{"compound": "Sn3S4Se2", "space_group": "R3, #146", "system": "nanosheet, 2 layers", "method": "HISS", "theoretical smallest direct gap [eV]": 2.467, "hole mass (harmonic mean over directions) [m_e]": 0.497}
{"compound": "InAl3N4", "space_group": "R3m", "system": "(11-20) surface, 8.0 Å film", "method": "hybrid DFT (HSE06)", "theoretical smallest direct gap [eV]": 2.399}
{"compound": "(010)-oriented scandium(III) sulfide surface", "space_group": "Fddd, #70", "system": "5.1 Å film", "method": "HISS", "theoretical smallest direct gap [eV]": 3.213, "observed": "bulk Sc2S3 (Fddd): band gap = 2.8 eV"}
{"compound": "Rb2Hg2SnI4", "space_group": "I4/mmm", "system": "(101) surface, 12.5 Å film", "method": "hybrid DFT (HSE06)", "theoretical smallest direct gap [eV]": 1.287}